Computed values

Q: What does PET-MAD-S 1.6 (machine-learned potential) give for Ge-site P (P_Ge) (site 2 of 9) in monoclinic Ge₉Si₅ (Cm) (1 of 27 replaced)?
A: The substitution energy E_sub is 0.4 eV.